When gaseous CH2=CHCN (name: acrylonitrile) is calculated with ωB97M-V without VV10//ωB97X-D3(BJ), the dipole moment is 4.04 D and the mean static electronic polarizability is 6.29 Å³.

When gaseous NH2SiH2NHSiH2OH is calculated with ωB97X-D3(BJ), the dipole moment is 3.02 D.